Calculations on HgCaRb₂F₆ (No. 146) with DFT (r2SCAN) yield a net spin moment of 0.0 μB per atom. With DFT (r2SCAN), we obtain for BaZnH4 (Pnma) a net spin moment of 0.0 μB per atom. Calculations on Ti₄C₃Bi₂ (No. 164) with DFT (r2SCAN) yield a net spin moment of 0.0 μB per atom. Calculations on Zn₁₅Hg (No. 187) with r²SCAN+rVV10 yield a net spin moment of 0.0 μB per atom. Calculations on Al₂Cd₂LiNaF₁₂ (No. 150) with r²SCAN+rVV10 yield a net spin moment of 0.0 μB per atom. With DFT (r2SCAN), we obtain for Zr₄CAs (No. 36) a net spin moment of 0.0 μB per atom. With DFT (r2SCAN), we obtain for V₄B₃N (No. 63) a net spin moment of 0.0 μB per atom. With DFT (r2SCAN), we obtain for In₆CdHgGe₆Sb₂O₂₈ (No. 166) a net spin moment of 0.0 μB per atom. With r²SCAN+U, we obtain for ScNiMgLiO₄ (No. 123) a net spin moment of 0.0 μB per atom. Calculations on ScGeTe (No. 129) with r²SCAN+rVV10 yield a net spin moment of 0.0 μB per atom. Calculations on CaBa₂Si₂O₅Br₄ (No. 90) with DFT (r2SCAN) yield a net spin moment of 0.0 μB per atom. Calculations on CuRh₄MnSr₄ (No. 10) with DFT (r2SCAN) yield a net spin moment of 0.0 μB per atom.